crystal; space group; case; theory; remark; result
RbAuSe; Cmcm; -; vdW-DF-C09; doubtful: it relaxed to a cell whose proportions differ from the given one's by over 8%; mean electron effective mass 0.32 m_e
PbGe₂Te₃; Cm; (001) biaxial strain, ε = -1%; LDA; -; volume 27.6 Å³/atom
Na₃Li₃TePo₂; Imm2; uniaxially strained by +1.5% along [001]; r2SCAN; -; "energy relative to the unstrained cell 0.605 meV/atom; uniaxial stress, positive in tension 0.444 GPa"
CaZn2AlSi; Imm2; -; HSEsol; -; "density of states within about 0.2 eV of the Fermi level 0.166 states/eV per atom; shear modulus (Hill average) 55.80 GPa; Young's modulus (Hill average) 133.6 GPa; Poisson's ratio (Hill average) 0.197; longitudinal speed of sound in a polycrystal 5.975 km/s; transverse speed of sound in a polycrystal 3.670 km/s"